Calculated properties

When the barium vacancy (V<sub>Ba</sub>) in BaLaAuSeS<sub>2</sub> [Cmcm] (at the chemical potential limit most favorable to the defect) is calculated with r2SCAN+rVV10 with HSE06 band edges, the formation energy with Fermi level at valence band top (charge +2) is 2.34 eV, the formation energy with Fermi level at valence band top (charge -1) is 2.50 eV and the formation energy with Fermi level at valence band top (charge -2) is 2.89 eV.